Computed values

ordered Ru2Si0.5Ge0.5 in Pmn2_1, orthorhombic by SevenNet-0 (machine-learned potential) (remark: without LO-TO splitting) → ω_max(Γ) 289 cm^-1